First-principles data

TiAs₂O₇ (C2/c, monoclinic), neutral O vacancy, O-rich conditions by DFT-r2SCAN => E_form 1.8 eV
SbAsSe₃ (P2₁/c, monoclinic), neutral Se vacancy, Se-rich conditions by DFT-r2SCAN => E_form 1.0 eV
LiNbO3-type MgGeO₃, neutral O vacancy, O-rich conditions by DFT-r2SCAN => E_form 4.9 eV
ZnIn₄P₄S (R3m, rhombohedral), neutral S vacancy, S-rich conditions by r2SCAN+rVV10 => E_form 3.0 eV
BaIrZn₃ (Imma, orthorhombic), neutral Zn vacancy, Zn-rich conditions by DFT-r2SCAN => E_form 1.7 eV
CuAlOS (P4/nmm, tetragonal), neutral Cu vacancy, Cu-rich conditions by DFT-r2SCAN => E_form -0.4 eV
CrB-type ZrPt, neutral Zr vacancy, Zr-rich conditions by DFT-r2SCAN => E_form 4.0 eV
FeCoPt₂ (P4/mmm, tetragonal), neutral Co vacancy, Co-rich conditions by DFT-r2SCAN => E_form 1.4 eV